Calculated properties

transition-state theory on HSE06-D3(BJ)//r2SCAN+rVV10 run on a-Si₃N₄ surface bearing 4.3 NH₂ groups and 4.3 NH groups per nm², reaction [C4H10N]H* + RuO4 → [C4H10N]ORuO2(OH)* at a full inhibitor layer of butylamine (bound by BuNH2 → C4H11N*; 1.7 per nm²), less one molecule per cell,, 1.16 nm² cell, gas at 10 Pa (remark: not checked against measurements; a higher saddle may lie on the way; a lower path may exist; an unconfirmed saddle; its edge-sharing tetrahedra may be unusually reactive; one patch of a glass that a learned potential made; the slab has a lower form; with estimated vibrations) finished: common logarithm of the rate coefficient for the reverse process (per second) at 250 °C = -14.5, log10 of the reaction probability per surface collision at 250 °C = -4.7
transition-state theory on HSE06-D3(BJ)//r2SCAN+rVV10 run on Mo native oxide, modeled as a-MoO₃ with 4.1 OH/nm², reaction RuO4 → RuO4 (which only trades O with the surface, and is left with no bond to it), 1.46 nm² cell, gas at 10 Pa (remark: r2SCAN+rVV10 missed its lab check on sticking probabilities; a product has no bond to the surface, and might desorb; an upper limit; from a constrained structure, not a true saddle; one patch of a glass that a learned potential made; with estimated vibrations) finished: common logarithm of the rate coefficient for the reverse process (per second) at 250 °C = -0.6
transition-state theory on optB88-vdW//r2SCAN+rVV10 run on bare TiN(100) surface, reaction [C4H9S]* + WCl5 → Cl* + [C4H9S]WCl4 at a full inhibitor layer of butanethiol (bound by BuSH → C4H9S* + ½ H2; 5.6 per nm²), less one molecule per cell,, 1.78 nm² cell, gas at 10 Pa (remark: not checked against measurements; from a constrained structure, not a true saddle; in the adsorbed product the ligand only bridges to the surface; other bonds change too; the reference layer relaxed to a lower form; the top may be a constrained point on the way into the layer; with estimated vibrations) finished: common logarithm of the rate coefficient for the reverse process (per second) at 400 °C = 6.2
transition-state theory on r2SCAN+rVV10 run on clean (110) surface of tungsten, reaction HfCp(NMe2)3 → C11H22HfN3* + H* (by C-H scission; HfCp(NMe2)3 = (cyclopentadienyl)tris(dimethylamido)hafnium) at a full inhibitor layer of 1,2,4-triazole (bound by triazole → C2H3N3*; 2.7 per nm²), 1.48 nm² cell, gas at 10 Pa (remark: not checked against measurements; a product has no bond to the surface, and might desorb; with estimated vibrations) finished: common logarithm of the rate coefficient for the reverse process (per second) at 250 °C = 11.5
transition-state theory on optB88-vdW//r2SCAN+rVV10 run on amorphous Al2O3 with 7.2 OH per nm², reaction O-H* + SiH3Me → O-SiH2Me* + H2 (SiH3Me = methylsilane), 1.11 nm² cell, gas at 10 Pa (remark: r2SCAN+rVV10 missed its lab check on sticking probabilities; a higher saddle may lie on the way; one patch of a glass that a learned potential made; other bonds change too; the slab has a lower form) finished: common logarithm of the rate coefficient for the reverse process (per second) at 250 °C = -1.1, log10 of the reaction probability per surface collision at 250 °C = -7.9
transition-state theory on ωB97M-V//r2SCAN+rVV10 run on OH-terminated amorphous HfO₂ (6.7 OH nm⁻²), reaction [C6H5N]H* + Hf(NEtMe)4 → [C6H5N]Hf(NEtMe)3* + HNEtMe (Hf(NEtMe)4 = tetrakis(ethylmethylamido)hafnium) at a full inhibitor layer of aniline (bound by aniline + OH* → C6H6N* + H2O; 4.2 per nm²), less one molecule per cell,, 1.19 nm² cell, gas at 10 Pa (remark: not checked against measurements; one patch of a glass that a learned potential made; with estimated vibrations) finished: common logarithm of the rate coefficient for the reverse process (per second) at 250 °C = 8.6, Arrhenius activation energy for product desorption into the gas phase at 250 °C = 0.26 eV, decadic logarithm of the rate constant for release of the gaseous product from the surface in s⁻¹ at 250 °C = 10.4, log10 of the reaction probability per surface collision at 250 °C = -8.4
transition-state theory on r2SCAN+rVV10 run on amorphous SiO2 with 4.1 OH per nm², carrying the product of O-H* + MoCp2H2 → O-MoH(C5H5)2* + H2, reaction MoH(C5H5)2* + H2 → MoH2(C5H5)2* + H* (with that H on an atom that held the fragment), 1.45 nm² cell, gas at 10 Pa (remark: not checked against measurements; a product has no bond to the surface, and might desorb; an approximate top, which may be no true saddle; one patch of a glass that a learned potential made; other bonds change too; the precursor's own reaction is doubtful; the slab has a lower form) finished: common logarithm of the rate coefficient for the reverse process (per second) at 250 °C = 1.2
transition-state theory on optB88-vdW//r2SCAN+rVV10 run on clean (110) surface of molybdenum, reaction Mo(PhEt)2 → C16H19Mo* + H* (by C-H scission; Mo(PhEt)2 = bis(ethylbenzene)molybdenum) at a full inhibitor layer of acetic acid (bound by AcOH → C2H3O* + O* + ½ H2; 3.9 per nm²), 1.54 nm² cell, gas at 10 Pa (remark: not checked against measurements; with estimated vibrations) finished: common logarithm of the rate coefficient for the reverse process (per second) at 250 °C = 7.2, log10 of the reaction probability per surface collision at 250 °C = -16.9